Hf (P6₃/mmc, hexagonal), Rh impurity
functional: optB86b-vdW on r²SCAN geometries
remark: the same calculation in r2SCAN missed its lab check
equilibrium activation energy for diffusion by the interstitial mechanism, relative to its most stable site: 1.87 eV

a-InZnO (In:Zn = 5:1), O atom (bonded to 3 In; to 4 In without the defect; 2.95 Å from the defect) at an O vacancy holding one H (charge +1; as H on metal; the missing O was bonded to 1 In and 2 Zn; nearest metals Zn at 1.8 Å, Zn at 1.9 Å, In at 2.0 Å, In at 3.2 Å and In at 3.7 Å)
functional: LAK on r²SCAN geometries
remark: such values missed their lab check; a learned potential made the glass; the sign means little, as η is near 1
¹⁷O quadrupolar coupling constant C_Q: 3.03 MHz

bare Si(100), with buckled dimers (p(2×2)), one impact of a neutral 50 eV Ar atom, incident at 30° from the normal, on a line that passes 0.69 Å from Si at the top and 1.27 Å from Si 1.4 Å below the top, slab at 0 K
functional: r²SCAN molecular dynamics
remark: one trajectory, not a mean
kinetic energy of the retained atoms at the end of the 697 fs run: 10.19 eV
final potential energy gain after 697 fs: 18.59 eV
accumulated damping loss E_damp to the surrounding solid at the last time step (t = 697 fs): 20.04 eV

a-In–Ga–Zn–O with cation ratio In:Ga:Zn = 1:3:2, Zn atom (bonded to 4 O; 3.57 Å from the defect) at interstitial H (charge -1; as H on metal; nearest metals Zn at 1.8 Å, In at 2.0 Å, Zn at 2.0 Å, Ga at 3.1 Å and Zn at 3.6 Å)
functional: r²SCAN
remark: such values missed their lab check; a learned potential made the glass; usually not the lowest form at this charge; includes a lasting rearrangement of the glass
⁶⁷Zn C_Q: 26.3 MHz
quadrupolar asymmetry parameter ηQ: 0.35

Ni at the Ir/TaN coincidence phase boundary, (111) plane of Ir against the Ta-terminated (0001) plane of WC-type TaN, solute replacing the most open Ir atom, one per 1.02 nm², 16:13 surface-cell coincidence, 13.9° rotation, strain on TaN 2.7% and 2.7%
functional: r²SCAN
remark: not checked against measurements; an idealized interface, with no sites tried inside the TaN
ΔE_seg (bulk Ir substitutional reference, negative = exothermic segregation): -0.06 eV

ligand-exchange pathway from RuF₅ + GeH₄ to RuHF₄ + GeH₃F in the gas phase
functional: r²SCAN-D4//ωB97X-D3(BJ)
remark: not checked against measurements
quartet-path enthalpy barrier at 298 K measured from the separated reactants: -40.0 kJ/mol

formation of Ta(CH₃O)(NH₂)* and CH₃OH* from Ta(CH₃O)₂(NH₂)* and H* on the nitrogen-terminated (101̄1) facet of ε-TaN
functional: harmonic transition-state theory on r²SCAN+rVV10//rev-vdW-DF2
remark: the same calculation in rev-vdW-DF2 missed its lab check on barriers; probably too high; only an estimate, as no saddle converged
log10(kf/s⁻¹) at 200 °C, per site at unit coverages: -2.7
log10(kf/s⁻¹) at 300 °C, per site at unit coverages: 0.5
log10(kf/s⁻¹) at 400 °C, per site at unit coverages: 2.7
log10 of the reverse rate constant in s⁻¹ at 300 °C, per site at unit coverages: 13.1

SiH3SiH2 adsorbed on Ru/Si-terminated CsCl-type RuSi(110) precovered with 3.1 PF3 per nm², slab cell with a surface area of 0.97 nm²
functional: optB88-vdW//rev-vdW-DF2
remark: the same calculation in rev-vdW-DF2 missed its lab check on clean surfaces; an adsorbate has partly split
ΔE_form (ref. SiH₄(g) and H₂(g)): -1.78 eV

(101) surface of α-cristobalite SiO₂ with 4.9 Q³ silanols per nm², reaction O-H* + WCl6 → O-WCl5* + HCl (first ligand exchange), A_cell = 1.63 nm²
functional: transition-state theory on r²SCAN+rVV10
remark: this method missed its lab check on barriers; a lower path may exist
base-10 logarithm of the forward reaction rate constant (s⁻¹) from the adsorbed complex at 300 °C: 4.4
base-10 logarithm of the forward reaction rate constant (s⁻¹) from the adsorbed complex at 400 °C: 5.5

reaction Zr(Cp)* + H* → Zr* + CpH* on Al-terminated D023-ZrAl3(110)
functional: harmonic transition-state theory on RPBE//rev-vdW-DF2
remark: only an estimate, as no saddle converged
log10 of the reverse rate constant in s⁻¹ at 300 °C, per site at unit coverages: 2.0

reaction Al(C2H5)3* → Al(C2H5)2* + C2H5* on Al-terminated γ-TiAl(110) precovered with 6.6 C2H5 per nm², slab cell with a surface area of 1.37 nm²
functional: rev-vdW-DF2
remark: this method missed its lab check on clean surfaces' barriers; the barrier may be too high, as the path starts above the reactants' lowest state; the saddle has no imaginary mode on a rigid slab; the surface itself rearranges; the layer rearranges into a higher form than its reference, and a lower one may exist; may include a further rebuilding of the surface
apparent activation energy relative to the gas-phase reactant: 2.42 eV

hexagonal La₂O₃(0001) surface, bare, etch step SOCl2(g) → Cl (on 2 La) + SOCl (on 1 La and 1 O), with the surface's La-O formed (SOCl2 breaking its S-Cl bond), A_cell = 1.20 nm²
functional: r²SCAN+rVV10
remark: charges from the smooth valence density
q_Bader summed over the atoms from the gas (adsorbed product state): -0.27 e

MgO (Fm-3m), Ga on Mg's site next to Li on Mg's site, in its lowest form at each charge
functional: HSE
remark: the supercell may bias an open shell's anisotropy; a charge isn't stable at this strain; not checked against measurements
defect level (+1/0) above Ev with -2% biaxial strain in the (001) plane, in the energetically preferred orientation: -0.045 eV
defect level E(+1/0) − Ev in the most stable orientation, uniaxially stressed along [110] to -1% strain: -0.003 eV

h-BN (P6₃/mmc, hexagonal), B–B complex (B_N–B_N), at the measured lattice, charge -1, spin 1/2, about Cs symmetry, nucleus: B with 3 N at 1.45 to 1.47 Å, 3.1 Å from the atom with the most spin, mean of 2 alike
functional: HSE
remark: in a test radical the isotropic part was over 25% off the all-electron value
A(¹¹B) principal value (smallest in magnitude): 0.26 MHz
boron-11 HFC principal value (second largest in magnitude): -0.67 MHz
¹¹B hyperfine tensor eigenvalue of largest magnitude: 2.30 MHz
core-polarization contribution to the ¹¹B isotropic hyperfine coupling constant: -1.56 MHz

amorphous Si3N4 with 4.3 F and 4.3 NH per nm², C atom (bonded to 3 H and O) of intact adsorbed MeOH, coverage 0.86 per nm²
functional: PBEsol ΔSCF on r²SCAN+rVV10 geometries
remark: not checked against measurements; one small patch, and a learned potential made the glass; the surface is metastable, as it has a lower form
C 1s binding energy shift relative to C bonded to 3 H and O in gas-phase methanol: -0.41 eV

one S atom on free-standing monolayer 1H-MoS2 with two S vacancies, one in each face and as close as they can be
functional: RPBE-D3(0) on r²SCAN+rVV10 geometries
remark: r2SCAN+rVV10 missed the one such barrier measured; bonds of the sheet break open; only between two bound sites, not for getting free; assumes that the spin changes freely; leaving the opening costs more; changing places with one of the sheet's atoms may be far easier; partly strain, at r2SCAN+rVV10's lattice constant
penetration barrier through the sheet from the landing site: 2.73 eV